| formula | symmetry | case | theory | remark | result |
|---|---|---|---|---|---|
| α-cristobalite SiO2(101) with 4.9 single silanols per nm² | - | band of the bend of OH bonded to Hf and Si (the lower in wavenumber of 2 such; one mode per cell) at the reacting site before the step Hf-O-H* + TiCl4 → Hf-O-TiCl3* + HCl (earlier: HfCl4 binds at O-H and loses Cl as HCl, then H2O replaces the grafted group's Cl with OH, releasing HCl (three times)), 1.6 nm² cell | rev-vdW-DF2 | such values missed their lab check in r2SCAN+rVV10; less sure, as it couples to atoms that were held | harmonic vibrational wavenumber ν̃ 498 cm⁻¹ |
| ruthenium(0001) carrying a quarter monolayer of oxygen in hcp hollows, (2×2) | - | band of the umbrella of CH3 bonded to Ru (one mode per cell) at the reacting site after the step InMe3 → InMe2* + Me*, 1.0 nm² per periodic cell | rev-vdW-DF2 | such values missed their lab check in r2SCAN+rVV10; the product may have lower forms | harmonic vibrational wavenumber ν̃ 1066 cm⁻¹ |
| hydroxylated α-Al2O3(1-102), with 4.1 terminal OH and 4.1 bridging OH per nm² | - | band of the umbrella of CH3 bonded to Si (3 modes per cell) at the reacting site after the step O-H* + SiMe3(NMe2) → O-SiMe3* + HNMe2, 1.2 nm² cell | rev-vdW-DF2 | such values missed their lab check in r2SCAN+rVV10; the product may have lower forms | intensity-weighted band centre (harmonic) 1230 cm⁻¹ |
| Ir(111) with no preadsorbed species | - | band of the symmetric Mo-F stretch of F bonded to Ir and Mo (mixed with the Ir-Mo stretch of Mo bonded to five F and Ir; skeletal bend at Mo bonded to five F and Ir; the lower in wavenumber of 2 such; one mode per cell) at the reacting site after the step MoF6 → MoF5* + F*, 1.0 nm² per periodic cell | DFT (PBEsol) | such values missed their lab check in r2SCAN+rVV10; the product may have lower forms | harmonic vibrational wavenumber ν̃ 303 cm⁻¹ |
| 4H-SiC | P63mc | B on Si's site next to B on Si's site, 4H polytype, charge 0, C1 symmetry, local vibrational mode: the 3rd highest of 4, mostly of atoms other than the defect's B and B, in a phonon gap | DFT (r2SCAN) | its lab check passed, but had no case like this | ω_harm 701 cm⁻¹; harmonic frequency with both ¹¹B atoms of the defect replaced by ¹⁰B 702 cm⁻¹ |
| β-Si3N4(10-10) covered with NH2 (4.5 nm⁻²) and NH (4.5 nm⁻²) | - | band of the Si-N stretch of NH2 bonded to Si (2 modes per cell) at the reacting site before the step N-H* + SiMe3(NMe2) → N-SiMe3* + HNMe2, 1.3 nm² per periodic cell | DFT (PBEsol) | such values missed their lab check in r2SCAN+rVV10 | intensity-weighted band centre (harmonic) 823 cm⁻¹ |
| Ge(100)-(2×1) with coadsorbed SH and H (one pair per dimer, all SH along one edge of the dimer row) | - | band of the umbrella of CH3 bonded to N (6 modes per cell) at the reacting site after the step S-H* + Hf(NMe2)4 → S-Hf(NMe2)3* + HNMe2, 1.3 nm² per periodic cell | rev-vdW-DF2 | the product may have lower forms | intensity-weighted band centre (harmonic) 1408 cm⁻¹ |
| zinc-blende ZnTe | - | pair made of an Al dopant on a Zn site and a H interstitial defect (Al(Zn)–H(i)), charge 0, C3v symmetry, local vibrational mode: the 2nd highest of 3, a bend or wag of H across its bond to Al, 2-fold degenerate | HSE06 at r2SCAN's lattice | - | ω_harm (64-site cell, 1 k-point) 728 cm⁻¹ |
| bixbyite In2O3 | Ia-3 | pair made of a Mo dopant on an In site and a Si dopant on an In site (Mo(In)–Si(In)), charge +2, C1 symmetry, local vibrational mode: the 4th highest of 4 found about its light atoms | DFT (r2SCAN) | its lab check passed, but had no case like this | ω_harm 694 cm⁻¹; harmonic vibrational frequency with silicon-30 substituted for the defect's silicon-28 atom 689 cm⁻¹ |
| B4 ZnO | - | pair made of an Al dopant on a Zn site and a Zn vacancy defect (Al(Zn)–Vac(Zn)), charge -1, C1 symmetry, local vibrational mode: the highest of 7 found about its light atoms, mainly a stretch of O-Al | PBEsol at r2SCAN's lattice | its lab check passed, but had no case like this; the defect has a further local mode, which wasn't calculated | ω_harm 780 cm⁻¹ |
| wurtzite AlN | - | pair made of a B dopant on an Al site and an Al vacancy defect (B(Al)–Vac(Al)), charge -3, C1 symmetry, local vibrational mode: the only one, mainly a stretch of N-B | DFT (r2SCAN) | the structure may be metastable in r2SCAN | ω_harm 982 cm⁻¹; harmonic wavenumber ν̃ after ¹¹B → ¹⁰B isotope substitution of the defect boron atom 1002 cm⁻¹; harmonic vibrational frequency with one ¹⁴N atom 1.50 Å from the defect's B replaced by ¹⁵N 969 cm⁻¹ |
| ZrSiO4 | I41/amd | interstitial H, charge +1, C1 symmetry, local vibrational mode: the 2nd highest of 4, a bend or wag of H across its bond to O | HSE06 at r2SCAN's lattice | - | ω_harm 1256 cm⁻¹ |
| monoclinic Ga2O3 | - | pair made of a N dopant on an O site and a Si dopant on a Ga site (N(O)–Si(Ga)), charge 0, at a 4-fold site of O and a 4-fold site of Ga, Cs symmetry, local vibrational mode: the 3rd highest of 4 | PBEsol at r2SCAN's lattice | its lab check passed, but had no case like this; may lie within the host's longitudinal optical band | ω_harm 807 cm⁻¹ |
| Al(111) with no preadsorbed species | - | band of the symmetric N-C stretch of CH3 bonded to N (4 modes per cell) at the reacting site after the step Hf(NMe2)4 → Hf(NMe2)3* + NMe2*, 1.1 nm² per periodic cell | rev-vdW-DF2 | such values missed their lab check in r2SCAN+rVV10; the product may have lower forms | intensity-weighted band centre (harmonic) 938 cm⁻¹ |
| otherwise H-covered Si(110) | - | band of the Si-H stretch of SiH bonded to three Si (mixed with the As-H stretch of AsH2 bonded to Si; 3 modes per cell) at the reacting site after the step AsH3(g) → AsH2* + H* (at two bonded surface atoms (bare Si and bare Si)), 1.3 nm² cell | r2SCAN+rVV10 | the product may have lower forms | intensity-weighted band centre (harmonic) 2158 cm⁻¹; anharmonic frequency (Morse estimate) 2079 cm⁻¹; harmonic frequency ω of the deuterated analog (D for H) 1550 cm⁻¹ |
| molybdenite (MoS2) | P6_3/mmc | pair made of a F dopant on a S site and an O dopant on a S site (F(S)–O(S)), 2H polytype, at the measured lattice, charge 0, Cs symmetry, local vibrational mode: the highest of 4 | RPBE | - | ω_harm 513 cm⁻¹ |
| Rh(111) with no preadsorbed species | - | band of the rock of CH2 bonded to C and Zn (one mode per cell) at the reacting site after the step ZnEt2 → ZnEt* + Et*, 1.0 nm² per periodic cell | rev-vdW-DF2 | such values missed their lab check in r2SCAN+rVV10; the product may have lower forms | harmonic vibrational wavenumber ν̃ 603 cm⁻¹ |
| alpha-quartz GeO2 | P3121 | Hf on Ge's site next to interstitial H, charge +1, C1 symmetry, local vibrational mode: the 3rd highest of 3, mostly of atoms other than the defect's H, in a phonon gap | HSE06 at r2SCAN's lattice | its lab check passed, but had no case like this; may lie within the host's longitudinal optical band | ω_harm 653 cm⁻¹ |
| zircon-type HfSiO4 | - | pair made of a N dopant on an O site and antisite Si on the Hf sublattice (N(O)–Si(Hf)), charge 0, Cs symmetry, local vibrational mode: the highest of 3, mainly a stretch of Si-N, in a phonon gap | PBEsol at r2SCAN's lattice | its lab check passed, but had no case like this; may depend on the cell's size and k-points | ω_harm 810 cm⁻¹ |
| HfZrO4 | Pc | pair made of a Mg dopant on a Hf site and a N dopant on an O site (Mg(Hf)–N(O)), polar orthorhombic phase, Hf and Zr in alternate (001) planes, charge +3, at a 3-fold site of O, C1 symmetry, local vibrational mode: the 3rd highest of 3 | RPBE at r2SCAN's lattice | its lab check passed, but had no case like this | ω_harm 829 cm⁻¹ |
| InGaZnO4 (amorphous, surface OH: 6.9 nm⁻²) | - | band of the symmetric C-H stretch of CH3 bonded to Si (the higher in wavenumber of 2 such; one mode per cell) at the reacting site after the step O-H* + O-SiMe2(NMe2)* → (O)2SiMe2* + HNMe2 (earlier: SiMe2(NMe2)2 binds at O-H and loses NMe2 as HNMe2), 1.2 nm² per periodic cell | r2SCAN+rVV10 | such values missed their lab check in r2SCAN+rVV10; one small patch, and a learned potential made the glass; the product may have lower forms | harmonic vibrational wavenumber ν̃ 3018 cm⁻¹; anharmonic frequency (Morse estimate) 2891 cm⁻¹; harmonic frequency ω of the deuterated analog (D for H) 2168 cm⁻¹ |
| W(110) with no preadsorbed species | - | band of the symmetric W-C stretch of C bonded to O and three W (mixed with the skeletal bend at C bonded to O and three W; one mode per cell) at the reacting site after the step Ru(dmbd)(CO)3 → Ru(dmbd)(CO)2* + CO* (dmbd = 2,3-dimethylbutadiene), 1.1 nm² per periodic cell | DFT (PBEsol) | such values missed their lab check in r2SCAN+rVV10; the product may have lower forms | harmonic vibrational wavenumber ν̃ 536 cm⁻¹ |
| polar orthorhombic HfO2 | Pca2_1 | pair made of a Sr dopant on a Hf site and a H interstitial defect (Sr(Hf)–H(i)), charge -3, C1 symmetry, local vibrational mode: the 3rd highest of 3 | RPBE at r2SCAN's lattice | - | ω_harm 1108 cm⁻¹ |
| cubic BAs | F-43m | H interstitial defect (H(i)), charge -1, C3v symmetry, local vibrational mode: the 3rd highest of 4, mostly of atoms other than the defect's H, 2-fold degenerate | PBEsol at r2SCAN's lattice | may lie within the host's longitudinal optical band | ω_harm (64-site cell, 1 k-point) 719 cm⁻¹ |
| tetragonal rutile SnO2 | - | pair made of a N dopant on an O site and a N dopant on an O site (N(O)–N(O)), charge -1, Cs but nearly C2h symmetry, local vibrational mode: the 2nd highest of 2, mainly a stretch of Sn-N | PBEsol at r2SCAN's lattice | its lab check passed, but had no case like this; may lie within the host's longitudinal optical band | ω_harm 782 cm⁻¹ |
| bare (100) surface of TiN | - | band of the rock of CH3 bonded to Si (the highest in wavenumber of 3 such; 3 modes per cell) at the reacting site after the step SiMe3Cl → SiMe3* + Cl*, 1.2 nm² per periodic cell | r2SCAN+rVV10 | such values missed their lab check in r2SCAN+rVV10; the product may have lower forms | intensity-weighted band centre (harmonic) 844 cm⁻¹; harmonic frequency ω of the deuterated analog (D for H) 747 cm⁻¹ |
| Cu(100) with no preadsorbed species | - | band of the antisymmetric deformation of CH3 bonded to N (3 modes per cell) at the reacting site after the step SiMe3(NMe2) → SiMe3* + NMe2*, 1.0 nm² per periodic cell | rev-vdW-DF2 | such values missed their lab check in r2SCAN+rVV10; the product may have lower forms | intensity-weighted band centre (harmonic) 1436 cm⁻¹ |